crystal, space group, system, method, remark, result
"Si0.5Ge0.5(100)-(2×1), with one F on each dimer atom", -, "etch step (*Si)SiF3 + *Ge-F → *Si + *Ge + SiF4(g) (SiF4 leaving, with a neighbour's F; once the site has reacted with 2 F2), at a site where one Si atom starts bonded to F at 1.56, F at 1.59, F at 1.60, Si at 2.34 Å, 1.22 nm² cell", RPBE//r²SCAN+rVV10, r2SCAN+rVV10 missed its lab check on barriers; one random arrangement of the alloy, reverse barrier (from the adsorbed products) 1.59 eV
sinoite (Si2N2O), -, "substitutional Cu on the Si site, spin state with total moment 2 μB for defect charge -1 and 1 μB for defect charge -2", HISS, such values missed their lab check, emission width at 0 K (electron capture at charge -1) 0.59 eV; emission width at 0 K (hole capture at charge -2) 0.57 eV
ferroelectric NbLiO3, "R3c, #161", interstitial K atom, DD-RSH-CAM, a lower state may be missing; the guest may have taken a host atom's site; this method missed its lab check on levels, emission width at 300 K (hole capture at charge 0) 0.45 eV
"amorphous mixed oxide of indium, gallium and zinc in the atomic proportions 4:1:1", -, "In atom (neighbours O at 2.09, 2.11, 2.16 and 2.25 Å; H at 1.77 Å; nearest metal In at 3.21 Å; 1.77 Å from the defect) at interstitial H (charge -1; as H on metal; nearest metals In at 1.8 Å, Zn at 2.0 Å, In at 2.6 Å, Ga at 3.0 Å and Ga at 3.2 Å)", HSE06 on r²SCAN geometries, "such values missed their lab check, which had only other elements; a learned potential made the glass; usually not the lowest form at this charge", quadrupole coupling C_Q of ¹¹⁵In -372 MHz; field-gradient asymmetry η 0.81
α-quartz SiO2, "P3221, #154", "Hf-F pair (Hf_Si–F_i), total magnetization (μB): 0 for q = +1, 1 for q = 0, metastable minimum for q = 0", DD-r²SCAN, it has rearranged away from the named sites; the same atoms are lower as another defect, mass-weighted displacement ΔQ between the charge states (+1/0) 19.65 amu^½ Å; largest displacement of an atom between the charge states (+1/0) 1.36 Å
InGaZnO4 in a low-density amorphous state at 4.75 g/cm³, -, "O atom (bonded to 2 In and 2 Zn; 3.32 Å from the defect) at an O vacancy (charge +2; the missing O was bonded to 3 In and 1 Ga; nearest metals In at 2.0 Å, In at 2.2 Å, Ga at 2.4 Å, In at 2.8 Å and Zn at 3.6 Å)", r²SCAN, such values missed their lab check; a learned potential made the glass; includes a lasting rearrangement of the glass, quadrupole coupling C_Q of ¹⁷O -1.44 MHz; field-gradient asymmetry η 0.38
"amorphous mixed oxide of indium, gallium and zinc in the atomic proportions 10:1:1", -, "O atom (bonded to 3 In and 1 Zn; 2.41 Å from the defect) at an O vacancy with one H 2.3 Å away (charge -1; as H on metal; the missing O was bonded to 3 In; the metals nearest to the vacant site are In at 1.5 Å, In at 1.9 Å, In at 2.3 Å, In at 3.1 Å and In at 3.5 Å)", LAK on r²SCAN geometries, "such values missed their lab check; a learned potential made the glass; it may ionize in a larger cell; metals trap two of the electrons, and in HSE06 such forms are almost never as stable as charge +1", quadrupole coupling C_Q of ¹⁷O -1.50 MHz
a-Ga-Zn-O (cation ratio Ga:Zn = 1:2), -, "O atom (neighbours Zn at 1.96 Å (which has 4 O), Zn at 2.00 Å (4 O), Zn at 2.01 Å (4 O), Zn at 2.03 Å (5 O)), undefected host, quenched structure no. 7, broadening width 1 eV, energies corrected to reproduce the experimental peak in ZnO", r²SCAN with a full core hole, such values missed their lab check; a learned potential made the glass, onset of the O K-edge absorption (where the cross-section reaches 0.25 Mb) 531.79 eV; centroid of the O K-edge absorption (over 528 to 548 eV) 538.67 eV; peak energy of the O K-edge absorption (1st of 4 peaks) 533.8 eV; peak energy of the O K-edge absorption (2nd of 4 peaks) 535.7 eV; peak energy of the O K-edge absorption (3rd of 4 peaks) 540.1 eV; peak energy of the O K-edge absorption (4th of 4 peaks) 542.7 eV
clean monoclinic HfO2(-111), -, "reaction AlCl3 → AlCl2* + Cl* (dissociative adsorption), calculated in a cell of 1.31 square nanometers", rev-vdW-DF2//r²SCAN+rVV10, r2SCAN+rVV10 missed its lab check on barriers; a higher saddle may lie on the way; the saddle covers only a later part of the step, activation barrier (from the adsorbed state) 0.47 eV; transition-state energy (relative to the separated reactants) -2.76 eV
Al3Pd2, "P-3m1, #164", "free-standing (11-20) slab, 1.05 nm thick,, number of atomic layers N = 5", r²SCAN, not checked against measurements, excess energy over the bulk crystal (0 K) 0.281 eV/atom; excess energy per nominal surface area (0 K) 1.49 J/m²
theta-TaN, -, "Cr-vacancy pair (Cr_Ta–V_Ta), in the lowest-lying minimum on its diffusion path", RPBE, not checked against measurements, relaxation volume -8.0 Å³; local moment on the solute 0.8 μB; change in the total moment from the defect 0.2 μB
Mo(110)/wz-Al0.67Sc0.33N(0001)/Mo(110) heterostructure under short-circuit conditions, -, "8 cation planes thick, ordered alloy with zigzag chains of the rarer cation, bcc Mo strained to fit the film, single domain, with Y in place of all the outermost cations at its top interface, polarized away from the top interface", PBEsol on r²SCAN+rVV10 geometries, "the same calculation in HSE06 missed its lab check; carriers spilled into the film in r2SCAN+rVV10, so barriers and fields reflect a pinned band edge, not the interface", electron barrier (interface that the polarization points away from) -0.45 eV; electron barrier (interface that the polarization points toward) 1.31 eV; hole barrier (interface that the polarization points away from) 3.36 eV; hole barrier (interface that the polarization points toward) 1.60 eV
NbSi2, P6222, "C40 structure, in tension along [2-1-10], other stresses relaxed", RPBE, -, true tensile stress (at 1% tensile strain) 3.03 GPa; true tensile stress (at 2.5% tensile strain) 7.21 GPa; true tensile stress (at 5% tensile strain) 13.1 GPa; true tensile stress (at 7.5% tensile strain) 17.9 GPa; true tensile stress (at 10% tensile strain) 21.6 GPa; true tensile stress (at 12.5% tensile strain) 24.2 GPa
"amorphous mixed oxide of indium, gallium and zinc in the atomic proportions 2:1:2", -, "Ga atom (bonded to 4 O; 3.21 Å from the defect) at an O vacancy holding two H (charge +2; as one H on metal and a hydroxyl; the missing O was bonded to 1 In, 1 Ga and 1 Zn; nearest metals Ga at 1.7 Å, In at 2.3 Å, Zn at 2.4 Å, In at 3.3 Å and Zn at 3.4 Å)", r²SCAN, "not checked against measurements; a learned potential made the glass; without the cell's charged background, about 0.2 eV higher per unit of positive charge; with the core hole its sign may differ", initial-state Ga 1s binding-energy shift (relative to its element's mean in the defect-free film) 0.41 eV; initial-state Ga 1s binding-energy shift (relative to the same atom without the defect) 0.09 eV
zincblende ZnS, -, "B_i migration, path: the lowest for long-range travel, charge -1", r²SCAN, a rival form or path lies close; not checked against measurements, lowest principal value of the saddle's elastic dipole less the ground state's orientation average (positive if it expands the crystal) -7.1 eV; middle principal value of the saddle's elastic dipole less the ground state's orientation average (positive if it expands the crystal) -1.3 eV; highest principal value of the saddle's elastic dipole less the ground state's orientation average (positive if it expands the crystal) 6.6 eV
"V-substituted 2H-WS2 (P63/mmc, 3.12% of W replaced, N_V = 5.7×10²⁰ cm⁻³)", -, "neutral dopants periodically arranged in the layered bulk, cell fixed to the undoped r2SCAN+rVV10 one, spin-orbit interaction omitted", TASK on r²SCAN+rVV10 geometries, not checked against measurements, Fermi level below the valence band edge (undoped host with as many holes in jellium) 0.371 eV
subsurface interstitial C under the Al-terminated θ-CuAl2(001) surface, -, "1.4 C atoms/nm², most stable site 2.15 to 5 Å deep", rev-vdW-DF2, -, largest displacement of a host atom 0.47 Å; strain energy of the host lattice 0.57 eV
ordered Hf0.5Zr0.5O2, "Pc, #7", "Al-Sc pair (Al_Hf–Sc_Hf), polar orthorhombic phase, Hf and Zr in alternate (001) planes, charge -1, spin 1/2, about C1 symmetry, nucleus: Sc with 7 O at 2.04 to 2.58 Å, part of the defect, 2.58 Å from the atom with the most spin", PBEsol on HSE06 geometries, not checked against measurements; this charge is never the stable one, quadrupole coupling eQVzz/h of ⁴⁵Sc -17.9 MHz
gas-phase dissociative electron attachment e⁻ + SbMe2(NEt2) → SbMe(NEt2) + CH3⁻, -, -, r²SCAN-D4//ωB97X-D3(BJ), not checked against measurements, thermochemical threshold energy at 0 K 2.30 eV
reaction Ru(C6H6)(chd)* → Ru(cyclo[CH2CHCHCHCHCH])(C6H6)* + H* on Ru(10-15) precovered with 5.9 CO per nm², -, "1.69 nm² cell, chd: 1,3-cyclohexadiene", harmonic transition-state theory on RPBE//rev-vdW-DF2, "an adsorbate's ring lies on the surface, and has nearly left its metal; may be too fast, as any rise to the separated fragments isn't counted", log10 of the forward rate constant in s⁻¹ (200 °C) 3.2; log10 of the forward rate constant in s⁻¹ (300 °C) 4.9; log10 of the forward rate constant in s⁻¹ (400 °C) 6.1
isolated Al atom adsorbed on the clean α-Al2O3(0001) surface, -, -, rev-vdW-DF2, the same calculation in r2SCAN+rVV10 missed its lab check on metal adatoms, adsorption energy from the free atom (negative if bound) -2.624 eV
oxygen loss from adsorbed HCHO (HCHO* → CH2* + O*) on the Ir(111) slab carrying 1.9 preadsorbed C5H4Me groups per nm², -, 1.61 nm² of surface per periodic cell, rev-vdW-DF2, this method missed its lab check on clean surfaces' barriers; the clean surface's cell may differ in width, "energy of the transition state less that on the clean surface, both relative to the gas 0.09 eV"
wurtzite AlN, P63mc, "B on Al's site next to Mg on Al's site, charge +1, spin 1, about Cs symmetry, nucleus: B with 3 N at 1.48 to 1.53 Å, part of the defect, 2.76 Å from the atom with the most spin", r²SCAN on HSE06 geometries, -, quadrupole coupling eQVzz/h of ¹¹B 3.61 MHz; net spin on the atom (in its Voronoi cell) -0.002 electrons
"c-SrTiO3:Ce (Pm-3m) with Ce_Sr on 6.25% of Sr sites, 1.0×10²¹ cm⁻³", -, "periodic charge-neutral doping, pristine r2SCAN lattice constants, SOC not included", LAK on r²SCAN geometries, not checked against measurements; forms that distort the whole host were lower, Fermi level above the conduction band edge (undoped host with as many electrons in jellium) 0.149 eV
[Ru(C2O4)2(OH)(H2O)]²⁻(aq), -, "octahedral, doublet, ligand bound by 4 carboxyl O; ligand, in any protonation state: oxalate", ωB97M-V/SMD//B3LYP-D4 with no outer waters, -, lowest Wiberg bond order from Ru to the ligand's carboxyl O 0.33; highest Wiberg bond order from Ru to the ligand's carboxyl O 0.41; Wiberg bond order from Ru to hydroxide 0.67; Wiberg bond order from Ru to water 0.27
clean (110) facet of GaAs, -, "etch step *AsH2 + *AsH → *As + AsH3(g) (AsH3 forming from AsH2 and a neighbouring AsH; once the site has reacted with 3 HF), computational cell spanning 1.35 nm² in the surface plane", r²SCAN+rVV10, the reference surface relaxed to a lower form; the saddle covers only a later part of the step, "change in the cell's outward dipole (at the transition state, from the surface before the step) -0.28 e Å"
bixbyite In2O3, -, "C-Ti pair (C_O–Ti_In), charge +1, C1 symmetry, local vibrational mode: the 2nd highest of 2", PBEsol at r²SCAN's lattice, "its lab check passed, but had no case like this", harmonic wavenumber 684 cm-1
"NH2- and NH-covered beta-phase Si3N4(0001) (6.0 and 6.0 per nm², respectively)", -, "surface N atom (bonded to H and Si, and to Si of the adsorbate; accepting an H bond from N, donating an H bond to N; level with the adsorbate-free surface's top heavy atom) beside the adsorbed product of the step N-SiH(NMe2)2* + H → N-SiH(NMe2)(NMeCH2)* + H2 (earlier: SiH(NMe2)3 binds at N-H and loses NMe2 as HNMe2), coverage 0.67 × 10¹⁴ cm⁻²", HSE06 ΔSCF on r²SCAN+rVV10 geometries, "its lab check passed, but had no case like this; the product may have lower forms", "core-level N 1s binding energy (from the vacuum level of the adsorbate-free surface, calibrated to one measured line) 401.28 eV; core-level N 1s binding-energy shift (relative to the substrate's own line) 0.84 eV"
GaN, -, "Ca-Li pair (Ca_Ga–Li_i), charge +1, spin 1/2, about Cs symmetry, nucleus: N with 3 Ga at 1.96 to 2.00 Å and 1 Ca at 2.17 Å, with the most spin", r²SCAN on HSE06 geometries, -, quadrupole coupling eQVzz/h of ¹⁴N 2.87 MHz; net spin on the atom (in its Voronoi cell) 0.672 electrons
zircon-type HfSiO4, -, "Ti-H pair (Ti_Hf–H_i), lowest formation energy configuration for each q", r²SCAN, the supercell may bias an open shell's anisotropy; not checked against measurements, "slope of the formation energy with tensile biaxial strain in the (001) plane (charge 0) -17 meV/%; slope of the formation energy with tensile strain under uniaxial stress along [100] (charge 0, minimum over orientations) -31 meV/%; slope of the formation energy with tensile strain under uniaxial stress along [100] (charge 0, maximum over orientations) 15 meV/%"
zincblende SiC, -, "substitutional Au on the Si site, spin state with total moment 2 μB for defect charge +1 and 3 μB for defect charge 0", DD-r²SCAN, -, transition level above valence band (+1/0) 0.66 eV; transition level below conduction band (+1/0) 1.94 eV
"amorphous mixed oxide of indium, gallium and zinc in the atomic proportions 3:1:1", -, "O atom (neighbours In at 2.20 Å (which has 6 O), In at 2.22 Å (6 O), In at 2.23 Å (5 O), In at 2.28 Å (5 O); 2.51 Å from the defect) at interstitial H (charge -1; as H on metal; nearest metals In at 1.9 Å, In at 1.9 Å, Ga at 3.2 Å, Ga at 3.3 Å and Ga at 3.3 Å)", HSE06 ΔSCF on r²SCAN geometries, "not checked against measurements; a learned potential made the glass; usually not the lowest form at this charge; without the cell's charged background, about 0.2 eV higher per unit of positive charge", core-level O 1s binding-energy shift (relative to its element's mean in the defect-free film) -0.44 eV